Mo2Si5C7 (space group R3m), +3% biaxial strain in the (0001) plane by GGA-PBEsol → cell volume per atom 11 Å³ per atom
CdFeNa2As2 (space group P-4m2), spins alternating (001) planes by GGA-PBEsol → net magnetic moment μ 0.0 μB/atom
Mn2ZnTe3 (space group P-3m1), -0.5% uniaxial strain along [0001] by GGA-PBEsol → density of states within about 0.2 eV of the Fermi energy 0.500 states/eV per atom, spin polarisation of the electronic states near the Fermi level -1.47 %, maximum atom-resolved spin moment 3.656 μB
GaYN2 (space group P3m1) by GGA-PBE → Hill-averaged shear modulus GH 37.55 GPa, E_VRH 101.9 GPa, elastic constant C11 174.2 GPa, elastic constant C12 82.80 GPa, elastic constant C13 94.84 GPa